{"formula": "In-Ga-O in the amorphous phase (In:Ga at. ratio 1:2)", "case": "Ga atom (bonded to 4 O; 3.17 Å from the defect) at an O vacancy holding one H (charge +1; as H on metal; the missing O was bonded to 1 In and 3 Ga; nearest metals Ga at 2.1 Å, Ga at 2.1 Å, In at 2.2 Å, Ga at 2.4 Å and Ga at 3.2 Å)", "xc": "r2SCAN meta-GGA", "remark": "not checked against measurements; a learned potential made the glass; without the cell's charged background, about 0.2 eV higher per unit of positive charge; with the core hole its sign may differ", "initial-state Ga 1s binding-energy shift (relative to its element's mean in the defect-free film) [eV]": 0.61, "initial-state Ga 1s binding-energy shift (relative to the same atom without the defect) [eV]": 0.17}
{"formula": "formation of CH3N* and CH* from CH3NCH* on (021)-oriented C49-TiSi2 with silicon termination (axis convention a < c < b)", "xc": "optB88-vdW//rev-vdW-DF2", "remark": "the same calculation in rev-vdW-DF2 missed its lab check", "activation barrier from the adsorbed reactant [eV]": 0.67}
{"formula": "amorphous mixed oxide of indium, gallium and zinc in the atomic proportions 5:1:6", "case": "Zn atom (bonded to 5 O; 3.23 Å from the defect) at interstitial H (charge -1; as H on metal; nearest metals In at 1.9 Å, In at 1.9 Å, In at 2.8 Å, Zn at 3.0 Å and Zn at 3.2 Å)", "xc": "LAK on r2SCAN geometries", "remark": "such values missed their lab check; a learned potential made the glass; usually not the lowest form at this charge", "quadrupole coupling C_Q of ⁶⁷Zn [MHz]": -19.7}
{"formula": "V_O + N near the interface of a-HfO2 on a-In2O3", "case": "distance from interface 1 into the amorphous HfO2: 5.4 Å", "xc": "HSE06 hybrid DFT", "remark": "one site in one model; this method missed its lab check", "isotropic N-14 hyperfine coupling of the atom with the most spin (charge state +2) [MHz]": 29.8}
{"formula": "otherwise clean germanium (001)-(2×1) surface", "case": "reaction Cl* + H* → HCl(g) (recombinative desorption) at the two atoms of one dimer (Ge-Cl and Si-H), periodic surface cell, 2.56 nm²", "xc": "HSE06-D3(BJ)//r2SCAN+rVV10", "remark": "r2SCAN+rVV10 missed its lab check on barriers; the saddle may be that of another motion", "activation barrier [eV]": 2.03, "reverse barrier (from an intermediate) [eV]": 1.24, "overall barrier (largest rise from any state to a later one, desorption included) [eV]": 2.23}
{"formula": "polar Pca2₁ HfO2 containing Eu on 6.25% of cation sites together with compensating O-site vacancies on 1.56% of O sites", "case": "no applied stress, random alloy modelled by one Hf30Eu2O63 SQS, single-domain, axis convention: 1 the longest axis, 3 parallel to P on the fluorite-referenced branch", "xc": "DFT-LDA", "remark": "not checked against measurements", "elastic constant C44 [GPa]": 90, "elastic constant C55 [GPa]": 88, "elastic constant C66 [GPa]": 126}
{"formula": "F⁻-induced scission of the Ge-H bond of GeH(GeH3)2-H (a Ge model cluster) in water", "case": "no further explicit waters, etchant at 1 mol/L, direct path with no adduct", "xc": "ωB97M-V/SMD//B3LYP-D4", "remark": "this method missed its lab check; rough, as its top isn't a saddle; with so few waters the separated reactants lie too high, so the etchant seems too reactive; ωB97M-V's barriers for Ge and SiGe are far above those from measured etch rates", "gas-phase electronic part of the Gibbs energy barrier at 25 °C [kJ/mol]": 39.7, "continuum solvation part of the Gibbs energy barrier at 25 °C [kJ/mol]": 57.8, "zero-point part of the Gibbs energy barrier at 25 °C [kJ/mol]": -7.8, "thermal enthalpy part of the Gibbs energy barrier at 25 °C [kJ/mol]": 1.7, "entropic (-TΔS) part of the Gibbs energy barrier at 25 °C [kJ/mol]": 21.9}
{"formula": "gas-phase dissociative ionization e⁻ + IrCp(SMe2) → IrCp + Me2S⁺ + 2 e⁻", "xc": "B2GP-PLYP-D3(BJ)//ωB97X-D3(BJ)", "remark": "not checked against measurements; a ground state's spin is unsure", "thermochemical threshold energy at 0 K [eV]": 10.98}
{"formula": "gas-phase reaction Ti(NMe2)4 + H2S → Ti(NMe2)3(SH) + HNMe2", "xc": "transition-state theory on ωB97M(2)//PBE0-D3(BJ)", "remark": "not checked against measurements; the barrier from the reactants' complex may be much higher", "log10 of the rate per molecule in s⁻¹ under 100 Pa of the co-reactant (200 °C)": 1.8, "log10 of the rate per molecule in s⁻¹ under 100 Pa of the co-reactant (300 °C)": 2.0, "log10 of the rate per molecule in s⁻¹ under 100 Pa of the co-reactant (400 °C)": 2.1}
{"formula": "isolated ZnO(0001) slab of 6 cation planes built from the P6_3mc wurtzite phase", "case": "2 H⁺ on the negative surface balanced by as many NH2⁻ on the positive surface, adsorbed in a 36 Å² (2×2) cell", "xc": "LDA on r2SCAN+rVV10 geometries", "remark": "not checked against measurements; sensitive to the arrangement of H", "vacuum level at the polarization's positive face minus that at its negative face [eV]": -0.25}
{"formula": "an isolated pair of neutral N and Hg atoms", "case": "lowest electronic state found", "xc": "scalar-relativistic r2SCAN", "highest occupied orbital energy (0.2 Å apart) [eV]": -3.02, "highest occupied orbital energy (0.25 Å apart) [eV]": -2.97, "highest occupied orbital energy (0.3 Å apart) [eV]": -4.77, "highest occupied orbital energy (0.35 Å apart) [eV]": -6.00, "highest occupied orbital energy (0.4 Å apart) [eV]": -6.58, "highest occupied orbital energy (0.45 Å apart) [eV]": -6.23}
{"formula": "Al", "sg": "Fm-3m, No. 225", "case": "La_Al at the (111) intrinsic stacking fault", "xc": "r2SCAN (VASP)", "Bader charge of La (on the site nearest the fault plane) [e]": 0.6, "shortest La-Al distance (on the site nearest the fault plane) [Å]": 2.980, "displacement of La off its site (on the site nearest the fault plane) [Å]": 0.09, "Bader charge of La (far from the fault) [e]": 0.5, "shortest La-Al distance (far from the fault) [Å]": 2.969, "displacement of La off its site (far from the fault) [Å]": 0.00}
{"formula": "clean Si(001)-2×1, strained by −1.5% in its plane", "case": "neutral C atom on Si's site, slab area 2.29 nm² per cell", "xc": "HSE06-D3(BJ)//r2SCAN+rVV10", "remark": "its k-points omit Γ, so the gap may be too wide", "calculated gap of the thin slab with its surface states (with C in the fourth atomic layer (between the dimer rows)) [eV]": 1.00, "highest occupied level of the slab (with C in the fourth atomic layer (between the dimer rows), relative to vacuum) [eV]": -5.47, "lowest unoccupied level of the slab (with C in the fourth atomic layer (between the dimer rows), relative to vacuum) [eV]": -4.48, "calculated gap of the thin slab with its surface states (with C in the fourth atomic layer (under a dimer row)) [eV]": 0.98, "highest occupied level of the slab (with C in the fourth atomic layer (under a dimer row), relative to vacuum) [eV]": -5.49, "lowest unoccupied level of the slab (with C in the fourth atomic layer (under a dimer row), relative to vacuum) [eV]": -4.51}
{"formula": "gas-phase dissociation WCp(CO)2⁺ → W(CO)2 + Cp⁺", "xc": "ωB97M-V//ωB97X-D3(BJ)", "remark": "not checked against measurements; a ground state's spin is unsure", "dissociation energy at 0 K [eV]": 6.56}
{"formula": "gas-phase dissociation ZrF4(C2H4)⁺ (in loosely held pieces) → ZrF3(C2H4)⁺ + F", "xc": "ωB97M-V//ωB97X-D3(BJ)", "remark": "not checked against measurements", "dissociation energy at 0 K [eV]": 2.96}
{"formula": "amorphous mixed oxide of indium, gallium and zinc in the atomic proportions 2:1:1", "case": "Ga atom (bonded to 4 O at 1.81 to 1.89 Å), pristine, quenched model 4", "xc": "HSE06 on r2SCAN geometries", "remark": "such values missed their lab check; a learned potential made the glass", "quadrupole coupling C_Q of ⁷¹Ga [MHz]": 13.8}
{"formula": "Hf0.5Zr0.5O2:Ca (3.12 cat%) in the monoclinic P21/c phase with compensating V_O on 1.56% of sites", "case": "epitaxially strained to the (111) plane of the polar phase at +3% biaxial strain, in its own lowest-energy orientation, single Zr16Hf15CaO63 SQS", "xc": "r2SCAN+rVV10", "volume per cation site [Å³]": 34.17, "mean in-plane stress (positive if tensile) [GPa]": 0.7}
{"formula": "β-Ga2O3", "sg": "C2/m, No. 12", "case": "C-for-O substitution, O site, CN = 3 (Ga), d_avg = 1.87 Å, M = 0 μB (q = 0), 1 μB (q = -1)", "xc": "DD-r2SCAN", "remark": "from an extrapolated curve; such values missed their lab check", "relaxation energy (charge -1, from the geometry of charge 0) [eV]": 3.33}
{"formula": "gaseous BiH2(OH)", "xc": "PBE0-D3(BJ)", "dipole moment [D]": 1.77, "HOMO energy [eV]": -7.94, "calculated HOMO-LUMO gap [eV]": 6.62, "zero-point energy [kJ/mol]": 66.4, "standard entropy at 298 K [J/(mol K)]": 285, "harmonic wavenumber of the strongest infrared band [cm-1]": 1789}
{"formula": "AlCl3 on an otherwise clean Co(0001) surface", "case": "coverage 1.19 × 10¹⁴ cm⁻², molecular state", "xc": "rev-vdW-DF2", "remark": "the same calculation in r2SCAN+rVV10 missed its lab check; counts from the monomer, though the vapour can be largely dimers; at best metastable, as a reacted form is lower in r2SCAN+rVV10", "adsorption energy (negative if bound) [eV]": -1.72}
{"formula": "wurtzite AlN with Y on 33.3% of the cation sites", "case": "(0001) film at +2% biaxial strain, one quasi-random Al32Y16N48 cell", "xc": "r2SCAN+rVV10", "density [g/cm³]": 4.011, "effective polar phonon frequency (perpendicular to c) [cm-1]": 517, "effective polar phonon frequency (along c) [cm-1]": 419}
{"formula": "a free-standing (110) film of 8 cation layers cut from monoclinic (P21/c) ZrO2", "case": "with 2 × (O replaced by 2 F) on each face per 39 Å² cell", "xc": "one-shot HSE06 on r2SCAN+rVV10 orbitals and geometries", "remark": "not checked against measurements", "surface energy (mean of both faces, relative to the crystal and free HF and H2O at 0 K) [J/m2]": -0.41, "energy relative to the bulk monoclinic (P21/c) phase and free HF and H2O at 0 K [meV per cation]": -122.5, "energy change from the bare film (per O replaced by 2 F, taking up HF and giving off H2O, negative if favorable) [eV]": -2.141, "change in ionisation energy from the bare film (from the bulk band edge, mean of both faces) [eV]": 3.58}
{"formula": "the gas-phase dissociative electron attachment e⁻ + AlMe3(OH2) → AlMe2(OH2)⁻ (as loosely held pieces) + CH3", "xc": "PBE0-D3(BJ)//ωB97X-D3(BJ)", "remark": "not checked against measurements", "thermochemical threshold energy at 0 K [eV]": 2.76}
{"formula": "interstitial O in a stack of amorphous HfO2 between TaN(001) electrodes", "case": "2.1 Å from the electrode's outer plane at interface 1, 8.0×10¹³ per cm²", "xc": "r2SCAN meta-GGA", "remark": "one site in one model; only its sign was checked against measurements", "shift of the electron barrier (positive if the effective work function rises) [eV]": -0.04}
{"formula": "reaction WH2Cl4(g) → WH2Cl3(g) + Cl(g)", "xc": "r2SCAN-D4//ωB97X-D3(BJ)", "remark": "not checked against measurements; a structure keeps a stray imaginary mode", "bond dissociation energy at 0 K [eV]": 2.91}
{"formula": "alpha-quartz SiO2", "sg": "P3_221, No. 154", "case": "Cr-for-Si substitution, charge +1, spin 1/2, about C2 symmetry, nucleus: O with 1 Cr at 1.68 Å and 1 Si at 1.69 Å, 1.68 Å from the atom with the most spin, mean of 2 alike", "xc": "HSE06 hybrid DFT", "principal ¹⁷O hyperfine value (smallest in size) [MHz]": 4.54, "principal ¹⁷O hyperfine value (middle in size) [MHz]": 16.5, "principal ¹⁷O hyperfine value (largest in size) [MHz]": -21.2, "core-polarization part of the isotropic ¹⁷O hyperfine coupling [MHz]": -0.67}
{"formula": "bare anatase TiO2(101)", "case": "ordered monolayer of the amine C10H6F17N (R-NH2 → RNH2*, R = 1H,1H,2H,2H-perfluorodecyl), 2.07 molecules per nm², 2 per cell", "xc": "r2SCAN+rVV10 on rev-vdW-DF2 geometries", "remark": "not checked against measurements", "reaction energy per molecule (from the uncoated surface and the gas, negative if favourable) [eV]": -2.25}
{"formula": "near-interface V_Ge in a SiO2/Si0.75Ge0.25(001) stack (Si0.75Ge0.25 strained to the Si lattice)", "case": "6.3 Å deep in Si0.75Ge0.25 from interface 1, site coordinated by 1 Ge and 3 Si", "xc": "HSE06 hybrid DFT", "remark": "one site in one model; this method missed its lab check", "isotropic Si-29 hyperfine coupling of the atom with the most spin (charge state +1) [MHz]": -293.5}
{"formula": "the reaction SiHI* → SiI* + H* on Ni-terminated δ-Ni2Si(100) (axes b < a < c)", "xc": "harmonic transition-state theory on optB88-vdW//rev-vdW-DF2", "remark": "the same calculation in rev-vdW-DF2 missed its lab check on barriers; a bond is so stretched that an adsorbate may be little more than its pieces", "log10 of the backward rate constant in s⁻¹ (300 °C, per site at unit coverages)": 12.6}
{"formula": "elementary step *Al(CH3)3 + *MoO2Cl2 → *Al(CH3)3Cl + *MoO2Cl on the Mo(111) surface", "xc": "rev-vdW-DF2", "remark": "this method missed its lab check; only an estimate, as no saddle converged", "activation barrier from the separately adsorbed reactants [eV]": 2.07}
{"formula": "reaction SiCl2(AsH3)(g) + e⁻ → SiCl(AsH3)(g) + Cl⁻(g)", "xc": "ωB97M-V//ωB97X-D3(BJ)", "remark": "not checked against measurements", "thermochemical threshold energy at 0 K [eV]": 0.74}
{"formula": "the gas-phase dissociation ZrF4(NMe3)⁺ (in loosely held pieces) → ZrF3(NMe3)⁺ + F", "xc": "ωB97M-V//ωB97X-D3(BJ)", "remark": "not checked against measurements", "dissociation energy at 0 K [eV]": 3.66}